First-principles data

formula & system & functional & remark & result \\
\hline
gas-phase dissociation As(OMe)3⁺ → As(OMe)2 + OCH3⁺ (rearranged) & - & ωB97M-V//ωB97X-D3(BJ) & not checked against measurements & fragmentation energy at 0 K 1.42 eV \\
AlMe3 adsorbed on hydroxylated wurtzite ZnO(0001), with 5.6 bridging OH per nm² & 0.92 intact molecules per nm² & RPBE-D3//r2SCAN+rVV10 & not checked against measurements; partly dissociated, with a bond stretched by over 18%; the slab has an unscreened polarization field; at best metastable, as a reacted form is lower in r2SCAN+rVV10; a bond of the surface opens & adsorption energy with respect to half a free trimethylaluminium dimer -1.95 eV \\
Si(100)-(2×1) with NH2-Si-Si-H dimers, all oriented the same way along the row & reaction N-H* + InMe3 → N-InMe2* + CH4 (first ligand exchange), slab model with a 1.18 nm² lateral cell & transition-state theory on HSE06-D3(BJ)//r2SCAN+rVV10 & r2SCAN+rVV10 missed its lab check on barriers & base-10 logarithm of the rate constant (s⁻¹) at 100 °C, with the adsorbed state as the initial state -0.2; base-10 logarithm of the rate constant (s⁻¹) at 200 °C, with the adsorbed state as the initial state 2.5; base-10 logarithm of the rate constant (s⁻¹) at 300 °C, with the adsorbed state as the initial state 4.3; base-10 logarithm of the rate constant (s⁻¹) at 400 °C, with the adsorbed state as the initial state 5.6 \\
splitting of chemisorbed CH3CHCHC(CH3)O into adsorbed CH3CCHC(CH3)O and a hydrogen adatom on Si-terminated CoSi2(111) & - & harmonic transition-state theory on optB88-vdW//rev-vdW-DF2 & the same calculation in rev-vdW-DF2 missed its lab check on barriers & log₁₀ of the forward rate constant k_f (s⁻¹) at 200 °C 8.8; log₁₀ of the forward rate constant k_f (s⁻¹) at 300 °C 9.6; log₁₀ of the forward rate constant k_f (s⁻¹) at 400 °C 10.2; log10 of the backward rate constant in site⁻¹ s⁻¹ at 300 °C and unit coverages 10.3; log10 of the reactive sticking coefficient at 300 °C 0.0 \\